At the PBE level, B2CSe (R3m) shows a computed E_gap of 0.49 eV.
At the r²SCAN level, Li4Mn3FeAs4O16 (Pm) (remark: not the ground state) shows an E_form of -1.81 eV per atom.
At the PBEsol level, NiAl5 (P2/m) shows a computed E_gap of 0.00 eV.
At the Stillinger-Weber (force field) level, ordered Zn0.25Cd0.75S0.25Se0.25Te0.5 (Pmm2) shows a GH of 26.62 GPa, a Young's modulus E in the Hill approximation of 68.46 GPa, a highest zone-center phonon frequency of the computed cell of 354.9 cm-1, an enthalpy of mixing ΔH_mix from the Pmm2 end members Cd4SSeTe2 and Zn4SSeTe2 of 11.18 meV atom⁻¹, a ν_VRH of 0.286 and an aggregate compressional wave velocity VP of 3.985 km/s.
At the PBEsol level, a (001) slab of C11b molybdenum disilicide (7.8 Å thick layer) shows an E_surf of 2.57 J/m^2.
At the PBE level, an aluminum-for-silicon substitution (10-fold site) in CoNiSi4 (R-3m) (1 out of 16) shows a DOS within ~0.4 eV of EF of 0.235 states/eV per atom.
According to PBE, a neutral hydrogen interstitial defect in ordered W0.5Mo0.5N (P63/mmc) (supercell size: 32 atoms) has a largest displacement magnitude among host-lattice atoms of 0.094 angstrom.
At the PET-OMat-S (machine-learned potential) level, NiRu3Al4 (Im-3m) shows a mean atomic volume of 13.2 Å³/atom.
According to PBEsol, a (010) slab of ordered Si0.5Ge0.5 (Imm2) (H-passivated thin film, t = 6.5 Å) has a slab thickness between the outermost non-H nuclei of 3.983 angstrom and a shortest distance between non-H atoms of 2.338 angstrom.
At the PBE level, ordered Sn0.5Ge0.5Te (P4/mmm) shows a compression modulus of 45 GPa.
At the PBEsol level, Li2Ga2TaVS8 (C2/m) shows a density of 4.080 g/cm³, an average nearest-neighbor distance ⟨dNN⟩ of 2.374 angstrom, a lattice parameter a of 12.55 angstrom, a length of lattice vector b of 7.163 angstrom, a cell parameter along the c axis of 6.912 angstrom and a lattice parameter β (conventional cell) of 122.8 deg.
According to HSE06, a neutral vacancy on the oxygen sublattice (3-fold site) in Zr3GeO8 (I-42m) (supercell size: 24 atoms) has a computed largest energy gap near the Fermi level of 3.137 eV and a computed gap between the highest occupied and lowest unoccupied levels of 1.667 eV.